Computed values

O solute in an interstitial site of the asymmetric Σ17 (61.9°) (1 -5 5)/(-7 -1 1) grain boundary of bcc Mo, site ranked 45 of 60 from the most stable by a learned potential, 0.71 solute atoms per nm² / r²SCAN + Landauer transport (remark: this method missed its lab check on pure metals' clean boundaries) / change in specific resistance relative to the clean grain boundary: 0.049 fΩ m² / area-specific resistance: 1.00 fΩ m² / mean electron reflectance with the (1 -5 5) grain as the incident side: 53.3 % / mean electron reflectance with the (-7 -1 1) grain as the incident side: 55.9 % / Landauer conductance divided by cross-sectional area: 0.5457 ×10¹⁵ S/m²